r2SCAN gives a vacancy–magnesium defect pair ($\mathrm{V_{O}}$–$\mathrm{Mg_{Si}}$) in alpha-quartz SiO$_2$ (M$_{tot}$ = 0 μ_B at q = 0, M$_{tot}$ = 1 μ_B at q = -1, metastable state at q = -1) (remark: such values missed their lab check) a Franck–Condon energy E$_{FC}$ in final charge state 0, from the ground-state geometry of initial charge state -1 of 2.81 eV.
HSE06 predicts that Ti on Hf's site in HfO2 [Pca21] (charge -2, spin 1, about C1 symmetry, nucleus: Hf with 7 O at 2.04 to 2.23 Å, 3.88 Å from the atom with the most spin) (remark: hardly checked against measurements for such a metal; the electron may be partly the host's own; the isotropic part lacks core polarization) has a smallest-magnitude principal value of the ¹⁷⁷Hf hyperfine tensor of 1.87 MHz, a ¹⁷⁷Hf A-tensor eigenvalue of intermediate magnitude of 1.93 MHz and a ¹⁷⁷Hf HFC principal value A$_{ii}$ (greatest in magnitude) of 2.29 MHz.
r2SCAN predicts that interfacial diffusion of Zn at the Cu(111)/TaN(0001) coincidence interface with N-terminated WC-type TaN (domain-matched at 4:3 surface unit cells, 30° twist, TaN carrying strains of -0.6% and -0.6%) (remark: this method missed its lab check; an idealized interface) has an Arrhenius activation energy for diffusion along [-101], including any point-defect formation term of 0.84 eV, an Arrhenius activation energy for diffusion along [1-21], including any point-defect formation term of 0.84 eV, an activation energy difference relative to bulk diffusion, along the easiest direction of -1.07 eV and an activation enthalpy of s·δ·D$_{gb}$ relative to volume diffusion, lowest-energy direction of -1.12 eV.
HSE06 ΔSCF on r2SCAN+rVV10 geometries gives a C atom (bonded to H and 2 C, and to Ga of the surface) of intact adsorbed hexafluoroacetylacetone (enol) on bare GaN(10-10) (coverage 1.01 per nm²) (remark: its lab check passed, but had no case like this; at best metastable, as a reacted form is lower) a C 1s binding energy (referenced to the vacuum level of the adsorbate-free surface, calibrated to one measured line) of 289.67 eV.